We ran r2SCAN (Freysoldt) on threefold-coordinated oxygen vacancy adjacent to Sc in HfO₂ at Δμ(O) = −3.8 eV and found that its relaxation energy for the first trapped electron is 1.06 eV, its optical depth of the first trapped electron is 2.55 eV and its binding energy (BE) is 0.863 eV.